Simulation summary

We ran transition-state theory on rev-vdW-DF2//r2SCAN+rVV10 (no better than guessing on published processes) on the initial uptake of dicarbonyl(cyclopentadienyl)(ethyl)ruthenium with no inhibitor on bare Cu(111) versus methylated amorphous SiO2 (a model of SiOCH), with 2.8 Si-CH3 and 1.4 OH per nm² (precursor at 10 Pa) (remark: this method missed its lab check on sticking probabilities; first steps on ideal surfaces, not a film's selectivity; one patch of a glass that a learned potential made; the limits are for a further step that takes 1 s or no time; the slab may have a lower form; this approach missed its lab check on selectivity; uptake on Cu(111) may be too low) and found that its lower limit of log_10[R_uptake(Cu(111))/R_uptake(SiOCH)] at 150 °C is 3.9, its lower limit of log_10[R_uptake(Cu(111))/R_uptake(SiOCH)] at 250 °C is 2.3, its lower limit of log_10[R_uptake(Cu(111))/R_uptake(SiOCH)] at 350 °C is 0.9, its orders of magnitude by which uptake on Cu(111) is faster than on SiOCH at 150 °C, upper limit is 10.3, its orders of magnitude by which uptake on Cu(111) is faster than on SiOCH at 250 °C, upper limit is 7.4 and its orders of magnitude by which uptake on Cu(111) is faster than on SiOCH at 350 °C, upper limit is 5.8.